{"formula": "β-Ga2O3 (C2/m) with 5.56% Se occupancy of the O sublattice (N_Se = 3.2×10²¹ cm⁻³)", "case": "periodic array of neutral dopants, site next to 3 Ga (1 tetrahedral), undoped r2SCAN lattice, no SOC", "xc": "LAK on r2SCAN geometries", "remark": "not checked against measurements", "shift of the conduction band minimum on doping, referenced to the host atomic cores [eV]": 0.291, "Bloch spectral weight of the CB edge [%]": 92, "CBM weight on Se [%]": 2.8}
{"formula": "3C-SiC (F-43m) with Be on 3.12% of the Si sites (1.5×10²¹ cm⁻³)", "case": "periodic array of neutral dopants, at the undoped r2SCAN lattice, site symmetry 3m, no spin-orbit coupling", "xc": "DFT-r2SCAN", "remark": "not checked against measurements; another form is close in energy, and other methods may prefer it; its carriers are neither clearly free nor bound", "shift of the conduction band minimum on doping, referenced to the host atomic cores [eV]": 0.147, "Bloch spectral weight of the CB edge [%]": 99, "CBM weight on Be [%]": 0.6, "conduction-band-edge spin splitting ΔEc (minority − majority) [eV]": 0.008}
{"formula": "Cd-substituted AlAs (F-43m, 1.56% Cd occupancy on the Al site, 3.4×10²⁰ cm⁻³)", "case": "neutral dopants arranged periodically, fixed undoped r2SCAN cell, without spin-orbit interaction", "xc": "TASK on r2SCAN geometries", "remark": "not checked against measurements; its carriers are neither clearly free nor bound", "shift of the conduction band minimum on doping, referenced to the host atomic cores [eV]": 0.028, "Bloch spectral weight of the CB edge [%]": 99, "CBM weight on Cd [%]": 0.7}
{"formula": "2H polytype of MoTe2 (P63/mmc) with arsenic replacing 6.25% of the tellurium (1.6×10²¹ dopant atoms per cm³)", "case": "ordered uncharged dopants in a bulk layered crystal, r2SCAN+rVV10-optimized lattice of the undoped material, spin-orbit effects ignored", "xc": "r2SCAN on r2SCAN+rVV10 geometries", "remark": "not checked against measurements; its carriers are neither clearly free nor bound", "shift of the conduction band minimum on doping, referenced to the host atomic cores [eV]": 0.075, "Bloch spectral weight of the CB edge [%]": 93, "CBM weight on As [%]": 0.5}
{"formula": "HfS2 (P-3m1) with P on 5.56% of the S sites (1.7×10²¹ cm⁻³)", "case": "bulk layered crystal, periodic array of neutral dopants, at the undoped r2SCAN+rVV10 lattice, no spin-orbit coupling", "xc": "r2SCAN on r2SCAN+rVV10 geometries", "remark": "not checked against measurements; its carriers are neither clearly free nor bound", "shift of the conduction band minimum on doping, referenced to the host atomic cores [eV]": 0.072, "Bloch spectral weight of the CB edge [%]": 99, "CBM weight on P [%]": 1.7, "conduction-band-edge spin splitting ΔEc (minority − majority) [eV]": 0.008}
{"formula": "3C-SiC:Cd (F-43m, [Cd] = 3.0×10²¹ cm⁻³, 6.25% of Si sites)", "case": "neutral dopants arranged periodically, fixed undoped r2SCAN cell, without spin-orbit interaction", "xc": "LAK on r2SCAN geometries", "remark": "not checked against measurements; its carriers are neither clearly free nor bound", "shift of the conduction band minimum on doping, referenced to the host atomic cores [eV]": 0.319, "Bloch spectral weight of the CB edge [%]": 88, "CBM weight on Cd [%]": 7.2, "conduction-band-edge spin splitting ΔEc (minority − majority) [eV]": 0.022}
{"formula": "2H-WS2 (space group P63/mmc) with Os replacing 4.17% of the W atoms (7.7×10²⁰ cm⁻³)", "case": "bulk layered crystal, periodic neutral dopants, undoped r2SCAN+rVV10 lattice, site symmetry mm2, no SOC", "xc": "HSE06 on r2SCAN+rVV10 geometries", "remark": "not checked against measurements", "shift of the conduction band minimum on doping, referenced to the host atomic cores [eV]": -0.069, "Bloch spectral weight of the CB edge [%]": 82, "CBM weight on Os [%]": 5.0}
{"formula": "HfS2 (P-3m1) with 5.56% As substitution for S (1.7×10²¹ cm⁻³)", "case": "ordered uncharged dopants in a bulk layered crystal, r2SCAN+rVV10-optimized lattice of the undoped material, spin-orbit effects ignored", "xc": "HSE06 on r2SCAN+rVV10 geometries", "remark": "not checked against measurements", "shift of the conduction band minimum on doping, referenced to the host atomic cores [eV]": 0.027, "Bloch spectral weight of the CB edge [%]": 98, "CBM weight on As [%]": 1.7, "conduction-band-edge spin splitting ΔEc (minority − majority) [eV]": 0.041}
{"formula": "Si-doped AlP (F-43m, 6.25% of P sites substituted, 1.5×10²¹ cm⁻³)", "case": "neutral dopants arranged periodically, fixed undoped r2SCAN cell, without spin-orbit interaction", "xc": "LAK on r2SCAN geometries", "remark": "not checked against measurements; its carriers are neither clearly free nor bound", "shift of the conduction band minimum on doping, referenced to the host atomic cores [eV]": 0.068, "Bloch spectral weight of the CB edge [%]": 99, "CBM weight on Si [%]": 2.1}